monoclinic InGaZnO4 (space group #10), vacancy-aluminum pair (V_{Zn}–Al_{Ga}), Ga and Zn ordered in rows, charge -1, spin 1/2, about C1 symmetry, nucleus: Ga with 5 O at 1.87 to 2.15 Å, 1.9 Å from the atom with the most spin by HSE (remark: this charge is never the stable one; the isotropic part lacks core polarization) => ⁶⁹Ga isotropic hyperfine coupling -96.7 MHz, dipolar hyperfine coupling T(⁶⁹Ga) (A∥ = A_iso + 2T) -1.08 MHz
wurtzite GaN (space group #186), manganese dopant on a gallium site, charge +2, spin 1, about C3v symmetry, nucleus: Ga with 4 N at 1.92 to 2.05 Å, 3.21 Å from the atom with the most spin, mean of 9 alike by PBEsol on HSE06 geometries (remark: the isotropic part lacks core polarization) => ⁶⁹Ga isotropic hyperfine coupling 24.7 MHz, dipolar hyperfine coupling T(⁶⁹Ga) (A∥ = A_iso + 2T) 2.43 MHz
beta-Ga2O3 (space group C2/m), Na on Ga's site, charge -1, spin 1/2, on the Ga site with 6 O at a mean 2.00 Å, about C1 symmetry, nucleus: Ga with 6 O at 1.94 to 2.07 Å, 4.45 Å from the atom with the most spin by r²SCAN on HSE06 geometries (remark: the isotropic part lacks core polarization; in a test radical the isotropic part was over 25% off the all-electron value) => ⁶⁹Ga isotropic hyperfine coupling -10.0 MHz, dipolar hyperfine coupling T(⁶⁹Ga) (A∥ = A_iso + 2T) 0.92 MHz